## In2Cd4Ca3 (C2/m)
r²SCAN results
mass per unit volume: 5.647 g/cm³
average nearest-neighbor distance: 3.015 Å
cell length a: 11.30 Å
b lattice parameter: 4.952 Å
lattice constant c: 9.384 Å
conventional unit-cell parameter β: 116.4 degrees

## Ga2In4Te3Se3 (P3m1), under biaxial strain of +2.4% in the (0001) plane
HSE06+D3 results
cell length a: 4.191 Å
lattice constant c: 25.50 Å
mass per unit volume: 5.217 g/cm³
average nearest-neighbor distance: 2.677 Å
minimum first-shell distance around In: 2.619 Å
longest In–neighbour distance in the first coordination sphere: 2.807 Å